HSE06 hybrid DFT gives monoclinic Na$_{2}$TlAs (space group P2$_{1}$/m) a calculated band gap of 0.53 eV.